DFT results

tetragonal tin monophosphide, (100) surface plane, film 11.5 angstroms in thickness | GGA-PBEsol | average distance from each atom to its closest neighbor: 2.592 Å | extent of the slab's atomic coordinates along the surface normal: 9.398 Å | minimum interatomic distance: 2.560 Å
dhcp cobalt, (0001) surface plane, film 13.9 angstroms in thickness | GGA-PBEsol | average distance from each atom to its closest neighbor: 2.429 Å | extent of the slab's atomic coordinates along the surface normal: 11.94 Å | minimum interatomic distance: 2.415 Å
SnSi4C2Ge3 (space group #8), (010) surface plane, film 7.3 angstroms in thickness | GGA-PBEsol | average distance from each atom to its closest neighbor: 2.028 Å | extent of the slab's atomic coordinates along the surface normal: 6.621 Å | minimum interatomic distance: 1.783 Å
In3PSb2 (space group #156), (11-20) surface plane, film 6.8 angstroms in thickness | GGA-PBE | average distance from each atom to its closest neighbor: 2.719 Å | extent of the slab's atomic coordinates along the surface normal: 5.293 Å | minimum interatomic distance: 2.549 Å
Bi2Te2Se (space group #166), nanosheet, 3 layers thick | PBE+D3(BJ) | average distance from each atom to its closest neighbor: 3.051 Å | thickness between the outermost atoms: 27.04 Å | average spacing between neighboring layers: 9.908 Å
antiferrodistortive strontium titanate, (100) surface plane, film 5.5 angstroms in thickness | GGA-PBEsol | average distance from each atom to its closest neighbor: 1.955 Å | extent of the slab's atomic coordinates along the surface normal: 4.652 Å | minimum interatomic distance: 1.768 Å
Sn3PbO8 (space group #65), (010) surface plane, film 10.3 angstroms in thickness | GGA-PBEsol | average distance from each atom to its closest neighbor: 2.047 Å | extent of the slab's atomic coordinates along the surface normal: 9.483 Å | minimum interatomic distance: 1.994 Å
FeSi-type AlPt, (001) surface plane, film 4.9 angstroms in thickness | GGA-PBE | average distance from each atom to its closest neighbor: 2.518 Å | extent of the slab's atomic coordinates along the surface normal: 3.120 Å | minimum interatomic distance: 2.499 Å
mercury telluride (space group #216), (110) surface plane, film 9.2 angstroms in thickness | GGA-PBEsol | average distance from each atom to its closest neighbor: 2.764 Å | extent of the slab's atomic coordinates along the surface normal: 7.409 Å | minimum interatomic distance: 2.756 Å
AlInCu2O4 (space group #166), (11-20) surface plane, film 6.1 angstroms in thickness | GGA-PBEsol | average distance from each atom to its closest neighbor: 1.859 Å | extent of the slab's atomic coordinates along the surface normal: 5.003 Å | minimum interatomic distance: 1.801 Å
RhSb3 (space group Im-3), (110) surface, 3.3 Å film | r²SCAN | average distance from each atom to its closest neighbor: 2.510 Å | extent of the slab's atomic coordinates along the surface normal: 1.948 Å | minimum interatomic distance: 2.432 Å
AlGa2As3 (space group #44), (100) surface plane, film 6.0 angstroms in thickness | GGA-PBEsol | average distance from each atom to its closest neighbor: 2.455 Å | extent of the slab's atomic coordinates along the surface normal: 4.507 Å | minimum interatomic distance: 2.441 Å